## Fe₂NaSb₂ (I4/mmm, tetragonal)
AM05 results
net magnetization: 0.83 Bohr magnetons per atom

## FeCo4Mn8 (C2/m), at 8 GPa
HISS results
net magnetization: 2.47 Bohr magnetons per atom

## Co₈Cr (I4/mmm, tetragonal)
DFT-r2SCAN results
net magnetization: 1.91 Bohr magnetons per atom

## Sr2OsRhO6 (R-3)
DFT-PBEsol results
net magnetization: 0.26 Bohr magnetons per atom

## L12 Co₃Pt
TM results
net magnetization: 1.41 Bohr magnetons per atom

## Pt₃VSe₆Te₂ (P3m1, trigonal)
rev-vdW-DF2 results
net magnetization: 0.13 Bohr magnetons per atom

## MnN (I4/mmm), +2% biaxial strain in the (100) plane
DFT (LDA) results
net magnetization: 0.00 Bohr magnetons per atom

## K2NiF4-type VSr₂O₄
mBEEF results
net magnetization: 0.14 Bohr magnetons per atom

## Ti3MoRu3Co (P4mm), +1% biaxial strain in the (100) plane
DFT-PBEsol results
net magnetization: 0.18 Bohr magnetons per atom

## Pd₅Pt₂Fe₂Mn (P4mm, tetragonal), using the MnFe₂Pt₂Ni₅ cell parameters
r2SCAN+rVV10 results
net magnetization: 1.18 Bohr magnetons per atom

## FeGe₂ (P4/mmm, tetragonal), spins antiparallel between neighbouring (110) planes
AM05 results
net magnetization: 0.00 Bohr magnetons per atom

## Fe₂NbSr₃Se₉ (P-3m1, trigonal)
DFT-PBEsol results
net magnetization: 0.43 Bohr magnetons per atom

## IrRbSbO₆ (P312, trigonal), shear strain of +1.8% between the [11-20] and [0001] directions
vdW-DF-C09 results
net magnetization: 0.16 Bohr magnetons per atom

## PtZrVS₆ (P3m1, trigonal)
sX-LDA results
net magnetization: 0.11 Bohr magnetons per atom

## Cu₃Ni₂Co₂ (Imm2, orthorhombic)
HISS results
net magnetization: 0.80 Bohr magnetons per atom

## MnVZr₂Ge₂ (P-4m2, tetragonal)
MS-PBEl results
remark: doubtful
net magnetization: 0.19 Bohr magnetons per atom

## CsSmSe₂ (R-3m, rhombohedral)
AM05+U results
net magnetization: 1.27 Bohr magnetons per atom

## UCu2P2O10 (C2/m)
PBEsol+SOC results
net magnetization: 0.00 Bohr magnetons per atom

## Mn₂VGe (P4/mmm, tetragonal)
TM results
net magnetization: 0.25 Bohr magnetons per atom

## Mn₂TiSe₆ (P-3m1, trigonal), pressurized to 2 GPa
r2SCAN+rVV10 results
net magnetization: 0.67 Bohr magnetons per atom

## hexagonal Laves phase Co₃Mn₂Ge
DFT (LDA) results
net magnetization: 1.72 Bohr magnetons per atom

## V₂NiMnO₇ (C2, monoclinic)
r2SCAN+rVV10 results
remark: not the ground state
net magnetization: 0.64 Bohr magnetons per atom

## Sc₂Pr₂PbO₇ (I4/mmm, tetragonal)
r2SCAN-L results
net magnetization: 0.33 Bohr magnetons per atom

## Ta₃Ni₂Pt₃Co (Imm2, orthorhombic)
DFT-PBEsol results
remark: doubtful: the cell isn't fully relaxed
net magnetization: 0.00 Bohr magnetons per atom

## RuPuB₄ (Cmmm, orthorhombic)
PBEsol+SOC results
remark: not the ground state
net magnetization: 0.64 Bohr magnetons per atom

## AgNi₆Rh (P4/mmm, tetragonal), using the RhNi₆Cu cell parameters
optPBE-vdW results
net magnetization: 0.48 Bohr magnetons per atom

## Re₂Mo₂S₃Te₅ (P3m1, trigonal), pressurized to 2 GPa
DFT-HSE06 results
net magnetization: 0.10 Bohr magnetons per atom

## FeMnCsCl₆ (P312, trigonal)
WC results
remark: not the ground state; doubtful: the smearing may have much effect on the result
net magnetization: 1.06 Bohr magnetons per atom

## Cr₂Ti₂HfN₅ (R3m, rhombohedral), -3.6% equibiaxial strain in (10-10)
DFT-PBEsol results
net magnetization: 0.36 Bohr magnetons per atom

## CoRuZrGe (F-43m, cubic)
r2SCAN-L results
net magnetization: 0.25 Bohr magnetons per atom

## MnCaF₆ (P312, trigonal)
OFR2 results
net magnetization: 0.38 Bohr magnetons per atom

## Ni₃Co₅ (Cmmm, orthorhombic), uniaxial strain ∥ [100]: +2.25%
SCAN+rVV10 results
net magnetization: 1.41 Bohr magnetons per atom